compound	space group	system	functional	remark	result
monoclinic SnGeO3	P21/c	-	rVV10	-	harmonic mean of the directional hole effective masses 1.462 m_0; arithmetic mean of the Voigt and Reuss shear moduli 10.05 GPa; Young's modulus (Voigt–Reuss–Hill average) 26.15 GPa; Poisson's ratio (Hill) 0.301
tetragonal Zr2NbPd	P4/mmm	(110) face, 4.7 Å slab	HSE	-	calculated electronic band gap 0.00 eV
orthorhombic KLiCu2Cl4	I222	(001) face, 8.0 Å slab	r²SCAN	-	conduction band minimum below the vacuum level 2.57 eV
orthorhombic FeCoNi3	Cmcm	(001) face, 13.9 Å slab	r²SCAN	-	workfunction 4.64 eV
WAl5	P-1	-	r2SCAN+SOC	-	average DOS within approximately ±0.4 eV of the Fermi level 0.248 states/eV per atom
rhombohedral K4ZnSb2	R-3m	(11-20) face, 11.9 Å slab	HSE	-	calculated smallest valence-to-conduction band gap at the same k-point 1.165 eV
tetragonal Ca2Ni3P4	P-4m2	neutral P monovacancy (3-fold site), 36-atom supercell	GGA-PBEsol	-	average DOS within approximately ±0.4 eV of the Fermi level 0.505 states/eV per atom
tetragonal Pd6AgBi	P4/mmm	-	HSE	-	average DOS within approximately ±0.4 eV of the Fermi level 0.493 states/eV per atom
Zr2VS4Te2	-	Bi at the Te position (next to 2 V and 1 Zr) in a sheet, site fraction 1/6	GGA-PBEsol	-	average DOS within approximately ±0.4 eV of the Fermi level 0.484 states/eV per atom; near-E_F spin polarization 33.56 %; net spin magnetization integrated over the cell 2.961 Bohr magnetons; max. atomic spin moment m_s 1.061 Bohr magnetons
orthorhombic RuCo2NiRh2Al6	Pmm2	-	BLYP	-	average DOS within approximately ±0.4 eV of the Fermi level 0.356 states/eV per atom
tetragonal Ag5Al	P4/mmm	neutral Ag monovacancy (site 3 of 3), supercell of 24 atoms, under silver-rich conditions	GGA-PBEsol	-	ΔE_f 1.02 eV
SnGeSi6	Amm2	C substituting for Ge, 1 in 4	r²SCAN	-	cell parameter a 3.904 angstrom; lattice parameter b 7.862 angstrom; c-axis lattice parameter 11.06 angstrom; ⟨d_NN⟩ (dopant site, 4-fold coordination) 2.034 angstrom; per-atom volume change ΔV/V_0 -3.919 %
tetragonal CsNa2TaS4	I-42m	(100) face, 14.4 Å slab	GGA-PBEsol	-	IP 6.00 eV
tetragonal Sc5Ir4Pd	P4/mmm	(110) face, 6.7 Å slab	HSE	doubtful: it includes the strain energy of another functional's geometry	surface energy per unit area 1.98 J/m²
orthorhombic Hf2TiVO8	Pmmm	-	optB86b-vdW+U+SOC	-	average DOS within approximately ±0.4 eV of the Fermi level 0.229 states/eV per atom; max. atomic spin moment m_s 1.015 Bohr magnetons; maximum absolute m_orb over all atomic sites 0.031 Bohr magnetons
Ti2WAl	P4/mmm	(110) surface, 4.6 Å film	HSE	doubtful: it includes the strain energy of another functional's geometry	surface energy per unit area 2.44 J/m²
Ca6Zn5Sn	Immm	-	GGA-PBEsol	-	K_0 38 GPa
SrCuCo2F8	Cmmm	(010) surface, 3.6 Å film	r²SCAN	-	conduction band minimum below the vacuum level 5.40 eV
monoclinic Zr2Nb2Fe4As3P	Pm	-	HSE03	doubtful: it includes the strain energy of another functional's geometry	alloy formation enthalpy from the Pmn21 parent compounds ZrNbFe2P2 and ZrNbFe2As2 6.056 meV atom⁻¹
D022 TaAl3	I4/mmm	-	WC	-	average DOS within approximately ±0.4 eV of the Fermi level 0.192 states/eV per atom
Si8C5Ge3	Cm	-	r²SCAN	-	cell parameter a 22.05 angstrom; lattice parameter b 3.309 angstrom; c-axis lattice parameter 6.051 angstrom
CaTlTeI	-	S substituting for I in a sheet, 1 in 9	HISS	doubtful	IP 6.55 eV
cubic ZrRhNiIn	F-43m	Cd at the In position, site fraction 1/8	vdW-DF3-opt2	doubtful: it includes the strain energy of another functional's geometry	substitutional energy 0.48 eV
orthorhombic EuH2	Pnma	-	HSE	-	total magnetic moment per atom 2.33 μB/atom